Within r²SCAN, hexagonal Re2B2C (P63/mmc) is found to have an incompressibility of 389 GPa.

monoclinic BiIn2O5 (C2/c) was studied in r²SCAN, where its E_f equals -1.5 eV/atom.

Within r²SCAN, the (001) surface of triclinic TiTa2O7 (P-1) is found to have a surface energy σ of 0.7 J/m2.

Within r2SCAN+rVV10, orthorhombic In7AsP6 (Cmc21) is found to have a magnetic moment per atom of 0.0 μ_B/atom.

Within r2SCAN+rVV10, ScSbO3 (P-31c) is found to have an ε_STH − ε_VBM of 0.69 eV and an E_ST(h⁺) of 0.03 eV.

Within r²SCAN, the (100) surface of orthorhombic MnCo3B2 (Fmm2) (slab: large) is found to have an adsorption energy of H2O calculated with the r²SCAN functional of -0.77 eV, an adsorption energy of NH3 calculated with the r²SCAN functional of -1.07 eV and a H2O adsorption energy minus NH3 adsorption energy with the r2SCAN meta-GGA functional of 0.30 eV.

Co4Pt20SiP3 (P4/mmm) was studied in r²SCAN, where its mass per unit volume equals 16.93 g cm⁻³, its energy relative to competing phases equals 6 meV per atom, its cohesive energy per atom equals 5.59 eV/atom and its DOS at the Fermi level equals 0.49 per eV per atom.

Pt2Be (P4/mmm) was studied in r²SCAN, where its E_f equals -0.6 eV/atom.

Within HSE, monoclinic AlRuO4 (P21/c) is found to have a calculated direct gap E_g^dir of 1.84 eV and a calculated band gap with SOC of 1.76 eV.

Within r²SCAN, the (10-11) surface of rhombohedral Ba2Pd3Ag8Cd6 (R-3m) is found to have a surface energy σ of 0.7 J/m2.

hexagonal Ra3Pd2 (P63/mmc) was studied in r²SCAN, where its calculated energy gap equals 0.0 eV.

Within r2SCAN+D4, the (110) surface of monoclinic AlMo3Si2(NH)2(OH)N6 (Cm) (remark: may be polar) is found to have a surface energy σ of 3.2 J/m2.

Within r²SCAN, the (10-2) surface of monoclinic AgBiMnTeO6 (P21) is found to have a surface energy σ of 0.5 J/m2.

tetragonal Tl2Ag2TiTe4 (P42/mcm) was studied in r²SCAN, where its mass per unit volume equals 6.65 g cm⁻³, its energy relative to competing phases equals -9 meV per atom and its cohesive energy per atom equals 3.09 eV/atom.

hexagonal Ba3MgTiWO9 (P63mc) was studied in HSE, where its calculated direct gap E_g^dir equals 4.34 eV.

Within r²SCAN, BaRhPdInSn (P4/nmm) is found to have a cell volume per atom of 24 Å3/atom.

Within r²SCAN, monoclinic BeGeAsP (Cc) is found to have a mass per unit volume of 4.19 g cm⁻³, an energy relative to competing phases of 3 meV per atom and a cohesive energy per atom of 3.77 eV/atom.

Within r2SCAN+rVV10, the (100) surface of triclinic La5ThW2O13Cl5 (P-1) is found to have a VBM depth below vacuum of 6.5 eV.

Within HSE06+D3, orthorhombic NiMo17S36 (Amm2) is found to have a cell volume per atom of 17 Å3/atom.

Na2MoO4 (Fd-3m) was studied in an optimally tuned hybrid (PBE-based, with a spin-orbit correction), where its calculated energy difference ΔE_g between the smallest direct and fundamental band gaps using the optimally tuned (OT) hybrid equals 0.02 eV.

cubic Co7OsPt24 (Pm-3m) was studied in r²SCAN, where its E_f equals -0.1 eV/atom.

monoclinic Fe3InTe3 (P21/m) was studied in r²SCAN (remark: the magnetic order is undecided), where its maximum atomic magnetic moment μ_max equals 2.98 μB, its J_s equals 0.65 T, its spin polarization ratio at the Fermi energy (absolute value) equals 6 % and its energy by which FM order is favored over the best competing order equals 1 meV per magnetic atom.

tetragonal TaMnSb (P4/nmm) was studied in r²SCAN, where its shear elastic modulus equals 31 GPa and its tensile modulus equals 84 GPa.

The (001) surface of orthorhombic Ni5Al6 (Immm) (no spin) was studied in r²SCAN, where its work function Φ equals 4.8 eV.

Within HSE, monoclinic HfTiSe3S (Pm) is found to have an E_f of -1.4 eV/atom.

tetragonal Li2CaLa2Ta2SiO12 (I41/acd) was studied in r²SCAN, where its incompressibility equals 122 GPa.

The (210) surface of Li3Sn (Fm-3m) was studied in r²SCAN, where its surface energy σ equals 0.8 J/m2.

Within r²SCAN, tetragonal Sr23O22(O2)2 (P4mm) is found to have an E_f of -2.8 eV/atom.

Cu3Al4AsS6 (R3) was studied in HSE, where its calculated direct gap E_g^dir equals 3.21 eV and its calculated band gap with SOC equals 3.00 eV.

Within r²SCAN, SrIr2SiAs (P4/mmm) is found to have an E_f of -0.8 eV/atom.

monoclinic CrSb2O6 (C2/c) was studied in r2SCAN+U, where its mass per unit volume equals 6.30 g cm⁻³ and its energy relative to competing phases equals 8 meV per atom.

Within HSE, triclinic La11AuNb4O28 (P1) is found to have a cell volume per atom of 15 Å3/atom.